MgZn4S3Se2 in R3m, +3.6% uniaxial strain along [1-100], other dimensions held / DFT-PBEsol (remark: without LO-TO splitting) / highest zone-center phonon: 363 cm⁻¹
Nb4Mn in I4/m, +1% (001) biaxial strain / DFT-HSE06 (remark: without LO-TO splitting) / highest zone-center phonon: 247 cm⁻¹